First-principles data

At the rev-vdW-DF2 level, N2O adsorbed on bare TiN(100) (coverage 0.86 per nm², intact) (remark: at best metastable, as a reacted form is lower in r2SCAN+rVV10) shows a shortest bond from adsorbate N to surface Ti of 1.97 Å.